r2SCAN run on lithium palladium hydride (Li2PdH4) [I4/mmm, #139] finished: magnetic moment per atom = 0.00 Bohr magnetons per atom